formula	functional	valence band discontinuity ΔEv (positive if higher in KBr) [eV]	conduction band discontinuity ΔEc (positive if higher in KBr) [eV]
KBr(100) on a TiO2(100) [P42/mnm] substrate	r2SCAN+rVV10 with HSE06 band edges	1.38	3.53